r2SCAN+rVV10 run on ZnSnO₃ in non-crystalline form, reaction Sn-O + H2 → Sn-H + H-O of one molecule with one Sn-O bond, a single bond of length 1.96 Å selected for low TS energy, target Sn bound to 5 O, departing O bound to 2 Zn plus 1 Sn at 104° and 124° from the bond (remark: a learned potential made the glass; reducing the cations instead may be far more favourable; the attacked bond doesn't fully break; the energy may include a settling of the glass) finished: zero-point correction to the reaction energy (from the free gas and the empty glass) = 0.22 eV
r2SCAN run on nickel monoaluminide (NiAl) in Pm-3m, #221, Re solute, Δμi ≤ 0 and vacancy E_f ≥ 0 as the only bounds on the rich limits, no limits from other compounds (remark: this method missed its lab check; this route is in doubt) finished: equilibrium activation energy of diffusion by Al vacancies, from its most stable site (Ni-rich) = 2.98 eV, equilibrium activation energy of diffusion by Al vacancies, from its most stable site (Al-rich) = 6.15 eV
r2SCAN on HSE06 geometries run on monoclinic ZrO2 in P21/c, Mn on Zr's site, charge +1, spin 2, about C1 symmetry, nucleus: O with 1 Mn at 1.89 Å and 3 Zr at 2.19 to 2.32 Å, 1.89 Å from the atom with the most spin finished: quadrupole coupling eQVzz/h of ¹⁷O = -4.32 MHz, net spin on the atom (in its Voronoi cell) = 0.002 electrons
harmonic transition-state theory on r2SCAN+rVV10//rev-vdW-DF2 run on the reaction AlH(CH3)2* → Al(CH3)2* + H* on Al-terminated Al3Ti(110) precovered with 15.0 F per nm², 1.4 nm² cell (remark: the same calculation in rev-vdW-DF2 missed its lab check on clean surfaces' barriers; the surface itself rearranges; an adsorbed state may be short-lived; the layer has a lower arrangement that the search missed; the saddle has no imaginary mode on a rigid slab; may include a further rebuilding of the surface) finished: log10 of the forward rate constant in s⁻¹ (200 °C) = 9.5, log10 of the forward rate constant in s⁻¹ (300 °C) = 10.0, log10 of the forward rate constant in s⁻¹ (400 °C) = 10.4
r2SCAN run on polar orthorhombic (Pca21) Hf₀.₅Zr₀.₅O₂ with Sr on 3.12% of the cation sites and compensating vacancies on 1.56% of the O sites, film constrained in plane to the (001) net of the polar phase, biaxially strained by -2%, own lowest-energy orientation, alloy modeled by one Zr₁₆Hf₁₅SrO₆₃ SQS (remark: not checked against measurements) finished: shortest edge of the pseudocubic cell = 4.956 Å, middle edge of the pseudocubic cell = 5.172 Å, longest edge of the pseudocubic cell = 5.298 Å
HISS run on α-quartz silicon dioxide in P3₂21, #154, P_{Si}–Oᵢ center, μ_tot(q = +1) = 0 μB, μ_tot(q = 0) = 1 μB, q = 0 in a metastable atomic configuration (remark: a lower electronic state was found; such values missed their lab check) finished: relaxation energy (charge +1, from the geometry of charge 0) = 4.39 eV
HSE06 on r2SCAN geometries run on a-InGaZnO (In:Ga:Zn = 1:2:1), O atom (bonded to 1 In, 2 Ga and 1 Zn at 1.91 to 2.44 Å), pristine structure from quench run 6 (remark: such values missed their lab check; a learned potential made the glass) finished: quadrupole coupling C_Q of ¹⁷O = -3.76 MHz
r2SCAN run on a-InGaZnO (In:Ga:Zn = 1:1:2), O atom (bonded to 1 Ga and 2 Zn; 3.03 Å from the defect) at an O vacancy holding one H (charge +1; as H on metal; the missing O was bonded to 1 In, 1 Ga and 2 Zn; nearest metals Ga at 1.8 Å, Zn at 2.2 Å, In at 2.5 Å, Zn at 2.9 Å and Ga at 3.2 Å) (remark: not checked against measurements; a learned potential made the glass; without the cell's charged background, about 0.2 eV higher per unit of positive charge; with the core hole its sign may differ) finished: initial-state O 1s binding-energy shift (relative to its element's mean in the defect-free film) = -0.17 eV, initial-state O 1s binding-energy shift (relative to the same atom without the defect) = 0.11 eV
r2SCAN run on amorphous In-Zn oxide (In:Zn = 1:1), H atom (neighbours In at 1.76 Å (which has 3 O), Zn at 2.09 Å (4 O); nearest O at 2.40 and 2.58 Å) at an O vacancy with one H 2.7 Å away (charge 0; as H on metal; the missing O was bonded to 2 In and 1 Zn; the metals nearest to the vacant site are In at 1.7 Å, Zn at 2.1 Å, In at 2.2 Å, In at 3.1 Å and Zn at 3.7 Å) (remark: a learned potential made the glass; this form is never the stable one in HSE06) finished: net s spin on the atom (in its PAW sphere) = 0.062 electrons
r2SCAN with HSE06 band edges run on magnesium aluminum oxide spinel, Pt_{Mg} (remark: such peaks were too low in GaN) finished: emission peak if radiative (electron capture at charge +1) = 3.04 eV
HSE06 run on alpha-aluminium oxide in R-3c, #167, Y_{Al}–Y_{Al} center, charge +2, spin 1, about C1 symmetry, nucleus: O with 3 Al at 1.85 to 1.90 Å and 1 Y at 2.15 Å, 2.28 Å from the atom with the most spin finished: principal ¹⁷O hyperfine value (smallest in size) = -2.73 MHz, principal ¹⁷O hyperfine value (middle in size) = -2.79 MHz, principal ¹⁷O hyperfine value (largest in size) = -42.3 MHz, core-polarization part of the isotropic ¹⁷O hyperfine coupling = 10.8 MHz
HSE06 run on 4H-silicon carbide, Mg_{Si}–Ti_{Si} center, 4H polytype, charge -1, spin 1/2, on the quasi-cubic site of Si and the quasi-cubic site of Si, about C1 symmetry, nucleus: Ti with 4 C at 1.92 to 2.03 Å, part of the defect, 4.97 Å from the atom with the most spin (remark: transition-metal guests' couplings missed their lab check; the orbital term is left out, and may be large) finished: axial ⁴⁷Ti hyperfine coupling b (A∥ = a + 2b) = 0.51 MHz